Formula; System; Functional; Remark; Result
amorphous In-Ga-Zn oxide (In:Ga:Zn = 1:3:2); "O vacancy (charge +1; the missing O was bonded to 1 In and 2 Ga; nearest metals Ga at 1.8 Å, Ga at 1.9 Å, In at 2.7 Å, Zn at 3.4 Å and In at 3.5 Å)"; LAK on r²SCAN geometries; "not checked against measurements; a learned potential made the glass; this form is never the stable one in HSE06"; "standard deviation of the full EPR spectrum due to In, Ga and H hyperfine splittings 46.3 mT; standard deviation of the full EPR spectrum due to In, Ga and H hyperfine splittings excluding the largest-contributing nucleus 32.5 mT; fractional spin participation ratio in a supercell of approximately 170 atoms 0.054"
an isolated pair of neutral Mo and Pt atoms; lowest electronic state found, head-on collision, by centre-of-mass energy; scalar-relativistic PBE0; "not checked against measurements; lacks spin-orbit coupling, which matters here"; "apsis of the collision at 1 eV 1.832 Å; apsis of the collision at 3 eV 1.758 Å; apsis of the collision at 10 eV 1.610 Å; apsis of the collision at 30 eV 1.419 Å; apsis of the collision at 100 eV 1.181 Å"